First-principles data

| formula | space group | case | method | remark | result | experiment |
|---|---|---|---|---|---|---|
| HfN₂Zr | P4/nmm, tetragonal | neutral Hf-on-Zr antisite, 32-atom cell | GGA-PBEsol | - | N(E) within ~0.4 eV of EF 0.302 states/eV per atom | - |
| S₂Se₂TaW | P3m1, trigonal | substitutional Sb on the Ta site, 1 in 4 | rev-vdW-DF2 | - | N(E) within ~0.4 eV of EF 0.241 states/eV per atom | - |
| MoN₂Zr | P6̄m2, hexagonal | neutral Mo-on-Zr antisite, 36-atom cell | GGA-PBEsol | - | N(E) within ~0.4 eV of EF 0.344 states/eV per atom | - |
| BaNiS₂ | P4/nmm, tetragonal | - | GGA-PBE | - | N(E) within ~0.4 eV of EF 0.541 states/eV per atom | - |
| NiCuZn2 | Pmmm | neutral Cu-on-Ni antisite, 32-atom cell | GGA-PBEsol | - | N(E) within ~0.4 eV of EF 0.367 states/eV per atom | - |
| CHf₄N₃ | Pm3̄m, cubic | substitutional Zr on the Hf site (next to 2 C and 4 N), 1 in 16 | GGA-PBEsol | - | N(E) within ~0.4 eV of EF 0.277 states/eV per atom | - |
| W2MoN3 | P-6m2 | Ti substituting for W, 1 in 8 | GGA-PBEsol | - | N(E) within ~0.4 eV of EF 0.432 states/eV per atom | - |
| Ga3PAsSb | P3m1 | - | PBE+D3(BJ) | - | N(E) within ~0.4 eV of EF 0.044 states/eV per atom | - |
| TiVSi4 | P2/c | - | GGA-PBEsol | - | N(E) within ~0.4 eV of EF 0.371 states/eV per atom | - |
| Bi₇Sb | R3̄m, rhombohedral | far pair | r²SCAN+D3(BJ) | doubtful | N(E) within ~0.4 eV of EF 0.129 states/eV per atom | - |
| Z phase (CrNNb) | - | substitutional Ti on the Cr site, 1 in 8 | r²SCAN | - | N(E) within ~0.4 eV of EF 0.370 states/eV per atom | - |
| alpha-Si₂W | - | - | GGA-PBEsol | - | N(E) within ~0.4 eV of EF 0.129 states/eV per atom | - |
| BiMn | P6₃/mmc, hexagonal | - | LDA | - | N(E) within ~0.4 eV of EF 0.710 states/eV per atom; spin polarization P close to the Fermi level -22.00 %; largest on-site spin moment 3.318 μ_B | ordered moment 4 μB (low-temperature phase, NiAs type, for Mn, 10 K, neutron diffraction) |
| CrO₄Ti | Pmn2₁, orthorhombic | - | r²SCAN | - | N(E) within ~0.4 eV of EF 0.158 states/eV per atom; spin polarization P close to the Fermi level 100 %; largest on-site spin moment 1.755 μ_B | - |
| rock-salt CHf | - | neutral Hf vacancy, 32-atom cell | GGA-PBEsol | - | N(E) within ~0.4 eV of EF 0.248 states/eV per atom | - |
| Ag₂NiSn | P4/nmm, tetragonal | neutral Ag-on-Sn antisite, 32-atom cell | r²SCAN | - | N(E) within ~0.4 eV of EF 0.440 states/eV per atom | - |
| Co₃Ni₃Pt₂ | Pmmm, orthorhombic | - | GGA-PBEsol | - | N(E) within ~0.4 eV of EF 1.240 states/eV per atom; spin polarization P close to the Fermi level -59.17 %; largest on-site spin moment 1.839 μ_B | - |
| CGeSi₂ | P3m1, trigonal | substitutional Sb on the Si site (3-fold site), 1 in 18 | PW91 | - | N(E) within ~0.4 eV of EF 0.151 states/eV per atom | - |
| AlAsTe₂Zr₂ | P4̄m2, tetragonal | substitutional Ga on the Al site, 1 in 4 | GGA-PBEsol | - | N(E) within ~0.4 eV of EF 0.222 states/eV per atom | - |
| SnSiGe2 | R3m | neutral Ge interstitial, 28-atom cell | GGA-PBE | - | N(E) within ~0.4 eV of EF 0.161 states/eV per atom | - |
| MAX-phase CGaNb₂ | - | neutral Ga-on-Nb antisite, 32-atom cell | r²SCAN | - | N(E) within ~0.4 eV of EF 0.381 states/eV per atom | - |
| Al₅Ti₃ | Pmmm, orthorhombic | neutral Al vacancy (site 2 of 4), 32-atom cell | GGA-PBEsol | - | N(E) within ~0.4 eV of EF 0.636 states/eV per atom | - |
| α-MgPd₃ | - | - | GGA-PBE | doubtful | N(E) within ~0.4 eV of EF 0.715 states/eV per atom | - |
| GePdPtSi | Pmn2₁, orthorhombic | - | LDA | - | N(E) within ~0.4 eV of EF 0.277 states/eV per atom | - |